When the point defect $\mathrm{Ti_{Si}}$ in Si$_{2}$N$_{2}$O in Cmc2$_{1}$ (charge -1, spin 1/2, about C1 symmetry, nucleus: Si with 1 O at 1.64 Å and 3 N at 1.67 to 1.75 Å, 2.99 Å from the atom with the most spin) is calculated with DD-PBE0 on HSE06 geometries (remark: the isotropic part lacks core polarization), the isotropic ²⁹Si hyperfine coupling a is -18.3 MHz and the axial ²⁹Si hyperfine coupling b (A∥ = a + 2b) is -0.96 MHz.
When the point defect $\mathrm{Mn_{Si}}$ in β-Si$_{3}$N$_{4}$ (charge +1, spin 1, about Cs symmetry, nucleus: Si with 4 N at 1.72 to 1.78 Å, 3.02 Å from the atom with the most spin) is calculated with HSE06 hybrid DFT (remark: the isotropic part lacks core polarization), the isotropic ²⁹Si hyperfine coupling a is -8.43 MHz and the axial ²⁹Si hyperfine coupling b (A∥ = a + 2b) is -0.99 MHz.
When the point defect $\mathrm{Ru_{i}}$ in Si-I (charge 0, spin 1, about Td symmetry, nucleus: Si with 4 Si at 2.33 to 2.39 Å and 1 Ru at 2.44 Å, 2.44 Å from the atom with the most spin, mean of 4 alike) is calculated with DD-PBE0 on HSE06 geometries (remark: the isotropic part lacks core polarization), the isotropic ²⁹Si hyperfine coupling a is -6.09 MHz and the axial ²⁹Si hyperfine coupling b (A∥ = a + 2b) is 4.18 MHz.
When C on Si's site next to interstitial O in α-quartz SiO2 in P3221 (charge +1, spin 1/2, about C1 symmetry, nucleus: Si with 4 O at 1.59 to 1.71 Å, 2.44 Å from the atom with the most spin) is calculated with PBEsol on HSE06 geometries (remark: the isotropic part lacks core polarization), the isotropic ²⁹Si hyperfine coupling a is 9.17 MHz and the axial ²⁹Si hyperfine coupling b (A∥ = a + 2b) is -0.63 MHz.
We ran HSE06 hybrid DFT on the $\mathrm{O_{C}}$–$\mathrm{F_{i}}$ complex in 4H-SiC (4H polytype, charge 0, spin 1/2, on the quasi-cubic site of C, about Cs symmetry, nucleus: Si with 4 C at 1.88 to 1.89 Å, 5.0 Å from the atom with the most spin, mean of 2 alike) (remark: the isotropic part lacks core polarization) and found that its isotropic ²⁹Si hyperfine coupling a is -23.5 MHz and its axial ²⁹Si hyperfine coupling b (A∥ = a + 2b) is -0.81 MHz.